Calculated properties

the first intermediate in the aqueous cleavage of the Ge-O bond of Ge(OH)3-OSiH3 (a cluster model of SiGe's oxide) by water (2 further explicit waters, in pure water, associative path; at this point: adduct) was studied in B3LYP-D4/C-PCM, where its Ge–O(leaving group) distance equals 1.833 angstrom.
Within B3LYP-D4/C-PCM, the transition state in the aqueous cleavage of the Ge-O bond of Ge(SiH3)3-OH (a cluster model of SiGe) by HF (3 further explicit waters, etchant at 1 mol/L, direct path with no adduct; at this point: Ge-F forms, Ge-O breaks and 4 H transfers) is found to have a Ge–O(leaving group) distance of 1.896 angstrom, an imaginary-mode frequency νi (magnitude) of 557 cm-1, an interatomic distance r(Ge-F) for the developing bond of 2.884 angstrom and a ∠(incoming group···central atom–leaving group) of 144 deg.
intermediate IM2 in the Ge-O bond-breaking reaction of HF2⁻(aq) with the GeO2 model cluster Ge(OH)3-OGe(OH)3 (4 further explicit waters, etchant at 1 mol/L, associative path; at this point: adduct) was studied in B3LYP-D4/C-PCM, where its Ge–O(leaving group) distance equals 1.995 angstrom, its new-bond length d(Ge–F) equals 1.847 angstrom and its angle between the newly bound group and the leaving group at the reaction center equals 175 deg.
the second intermediate in the aqueous cleavage of the Ge-O bond of GeF3-OSi(OH)3 (a cluster model of a silicate of Ge) by acid hydrolysis with H3O⁺ (3 further explicit waters, etchant at 1 mol/L, associative path; at this point: adduct) was studied in B3LYP-D4/C-PCM, where its Ge–O(leaving group) distance equals 1.808 angstrom.
the second transition state in the aqueous cleavage of the Ge-O bond of Ge(GeH3)(OH)2-OGeH3 (a cluster model of germanium's native oxide) by acid hydrolysis with H3O⁺ (3 further explicit waters, etchant at 1 mol/L, associative path; at this point: Ge-O breaks and H transfer) was studied in B3LYP-D4/C-PCM, where its Ge–O(leaving group) distance equals 2.320 angstrom and its imaginary-mode frequency νi (magnitude) equals 507 cm-1.
Within B3LYP-D4/C-PCM, the first intermediate in the aqueous oxidation of the Ge-Si bond of Ge(SiH3)F2-SiH3 (a cluster model of SiGe) by HO2⁻ (3 further explicit waters, etchant at 1 mol/L, multistep oxidation; at this point: adduct) is found to have a new-bond length d(Ge–O) of 2.229 angstrom and an angle between the newly bound group and the leaving group at the reaction center of 87 deg.
Within B3LYP-D4/C-PCM, the second intermediate in the aqueous cleavage of the Ge-O bond of Ge(OH)3-OSiH3 (a cluster model of SiGe's oxide) by HF (no further explicit waters, etchant at 1 mol/L, associative path; at this point: adduct) is found to have a Ge–O(leaving group) distance of 2.209 angstrom, a new-bond length d(Ge–F) of 1.799 angstrom and an angle between the newly bound group and the leaving group at the reaction center of 178 deg.
the second transition state in the aqueous cleavage of the Ge-O bond of Ge(OH)3-OSiH3 (a cluster model of SiGe's oxide) by F⁻ (4 further explicit waters, etchant at 1 mol/L, associative path; at this point: Ge-O breaks) was studied in B3LYP-D4/C-PCM, where its Ge–O(leaving group) distance equals 2.724 angstrom and its imaginary-mode frequency νi (magnitude) equals 92 cm-1.